Simulation summary

compound; symmetry; functional; result
PtCo3La8; P1, triclinic; r²SCAN; "electronic density of states N(E_F) with SO coupling 0.74 per eV per atom; E_coh (SOC) 4.34 eV/atom"
SnNi8As2; P-1, triclinic; r²SCAN; "average QTAIM atomic volume of Ni 11.2 Å3; average QTAIM atomic volume of Sn 15.9 Å3; average QTAIM atomic volume of As 14.0 Å3"